{"compound": "regular Si–Si bond with an extra H near the interface of SiO2 on Si0.5Ge0.5(001) at its own relaxed lattice constant", "system": "0.7 Å deep in Si0.5Ge0.5, measured from interface 2", "method": "HSE06 hybrid DFT", "remark": "one site in one model; a metastable level; the passivant doesn't stay bonded at the defect; this method missed its lab check", "transition level above valence band of Si0.5Ge0.5 (0/-1) [eV]": 0.50}